With r²SCAN, we obtain for the AgCu2In2Ni(11-20) surface [P3m1] (8.8 Å slab) a work function of 4.43 eV.